## HfRh3TiY (#139)
DFT (r2SCAN) results
near-Fermi-level density of states (DOS, window half-width ≈ 0.4 eV): 0.709 states/eV per atom
energy relative to the composition-weighted average of YHf2Rh3 and YTi2Rh3 in their P4/mmm forms: 11.32 meV atom⁻¹

## Ca2MgCu4 (I4/mcm), (101) surface, 12.0 Å film
DFT (r2SCAN) results
near-Fermi-level density of states (DOS, window half-width ≈ 0.2 eV): 0.455 states/eV per atom

## BrCl3Cs2Sn (#107), In replacing Sn, substitution level 1/5
r²SCAN+D3(BJ) results
total magnetization of the cell: 0.999 μ_B
maximum local spin moment: 0.322 μ_B

## Sr2LuBiO6 (P21/c)
WC results
calculated maximum gap around the Fermi energy: 2.383 eV
calculated occupied-unoccupied gap: 1.907 eV

## FeMnTa2 (#123), (110) slab, slab thickness = 6.4 Å
DFT (r2SCAN) results
vacuum work function: 4.7 eV

## CrV4 (#166)
HSEsol results
calculated VBM–CBM gap: 0.0 eV

## AlGa2P3 (#9), (010) slab, slab thickness = 5.8 Å
PET-MAD-S 1.6 (machine-learned potential) results
surface energy: 1.0 J/m²

## ordered Sn0.8Ge0.2SSe, free-standing 2D crystal
N12 results
remark: doubtful
ionization potential: 6.2 eV

## Cs2VCl4Br2 (I4/mmm)
hybrid DFT (HSE06) results
maximum local spin moment: 1.069 μ_B

## Al3In3P5Sb (#6), Cd replacing In (next to 3 P and 1 Sb), substitution level 1/6
PBEsol+D3(BJ) results
remark: doubtful: it includes the strain energy of another functional's geometry
substitution energy E_sub: 0.5 eV

## GeHgS, (11-20) surface slab, roughly 9 Å in thickness, outermost Ge sites occupied by Sn
DFT-LDA results
conduction band minimum below the vacuum level: 4.3 eV

## AuTiZn2 (#225), (110) slab, slab thickness = 8.7 Å
SG4 results
remark: doubtful: it includes the strain energy of another functional's geometry
surface energy: 1.4 J/m²

## Ti2VIr3 (P4/mmm)
BEEF-vdW results
near-Fermi-level density of states (DOS, window half-width ≈ 0.2 eV): 1.160 states/eV per atom

## SSc6Te4 (#12)
DFT (r2SCAN) results
near-Fermi-level density of states (DOS, window half-width ≈ 0.4 eV): 0.527 states/eV per atom
G_Hill: 30.28 GPa
VRH Young's modulus: 77.32 GPa
Voigt-Reuss-Hill Poisson ratio ν_VRH: 0.277
polycrystalline longitudinal sound velocity: 4.484 km/s
transverse sound velocity vt of the polycrystalline aggregate: 2.491 km/s

## Cd3Se2Te (#157), Sb replacing Cd (next to 4 Se), substitution level 1/18
hybrid DFT (HSE06) results
remark: doubtful: it includes the strain energy of another functional's geometry
substitution energy E_sub: 2.6 eV

## RuZnZr2 (#123), (110) slab, slab thickness = 4.6 Å
hybrid DFT (HSE06) results
near-Fermi-level density of states (DOS, window half-width ≈ 0.2 eV): 0.878 states/eV per atom